Crystal & Space group & System & Theory & Ionization potential (IP) [eV] \\
\hline
Pb$_{3}$Sn$_{3}$S$_{2}$Se$_{4}$(10$\bar{1}$0) surface & P$\bar{3}$m1, No. 164 & 3.6 Å film & DFT-LDA & 4.85 \\
ZnAlPS & - & (11$\bar{2}$0)-oriented film, about 13 Å thick (on the ordered crystal's own axes), with As for the outermost P & DFT-LDA & 5.84 \\
HfSe$_{3}$ & - & point defect S$_{Se}$ (3-fold site) in a sheet, 1 in 48 & HSE06 hybrid DFT & 5.84 \\
ZrSe$_{2}$Cl$_{2}$ & - & isolated sheet & HISS & 6.78 \\